DFT results

We ran PBEsol on Rb2NaFeF6 (Fm-3m) and found that its largest atomic spin magnetic moment is 4.122 μB.
When trigonal WZrS3Se (P3m1) (-2.4% biaxial strain in the (0001) plane) is calculated with r2SCAN+D3(BJ), the (0001) out-of-plane strain is 0.825 %.
We ran PBE on hexagonal Ba2MgS3 (P-6) and found that its electron band mass is 0.53 mₑ.
When monoclinic Pt2Ru2GeSi3 (Pm) is calculated with PBE (remark: doubtful), the density of states within about 0.2 eV of the Fermi energy is 0.113 states/eV per atom.